Computed values

Q: What does LAK ΔSCF on r²SCAN geometries give for an In atom (neighbours O at 2.12, 2.13, 2.15, 2.16 and 2.20 Å; nearest metal Zn at 3.05 Å; 2.19 Å from the defect) at an O vacancy (charge +2; the missing O was bonded to 1 In, 1 Ga and 2 Zn; nearest metals In at 2.2 Å, Zn at 2.6 Å, Zn at 2.8 Å, Ga at 2.9 Å and Zn at 3.0 Å) in amorphous multicomponent oxide with In, Ga and Zn cations in a mole ratio of 5:1:6 (remark: not checked against measurements; a learned potential made the glass; the structure isn't a minimum in HSE06; without the cell's charged background, about 0.2 eV higher per unit of positive charge)?
A: The In 3d BE shift vs. mean In BE of the defect-free film is 0.52 eV.

Q: What does LAK ΔSCF on r²SCAN geometries give for an In atom (with a share of the trapped electrons; neighbours O at 2.12, 2.17, 2.17, 2.33 and 2.47 Å; nearest metal In at 3.16 Å; 2.07 Å from the defect) at an O vacancy (charge 0; the missing O was bonded to 3 In and 1 Zn; nearest metals In at 1.7 Å, In at 2.1 Å, Zn at 2.3 Å, In at 2.4 Å and Zn at 3.3 Å) in amorphous multicomponent oxide with In, Ga and Zn cations in a mole ratio of 4:1:1 (remark: not checked against measurements; a learned potential made the glass; it may ionize in a larger cell)?
A: The In 3d BE shift vs. mean In BE of the defect-free film is -0.06 eV.